compound	symmetry	case	theory	hole mass (harmonic mean over directions) [m_e]	energy relative to the unstrained cell [meV/atom]	mean in-plane stress, positive in tension [GPa]
GeSiC2	#160	(0001) in-plane biaxial strain of +1.6%	PBE	0.364	8.417	6.924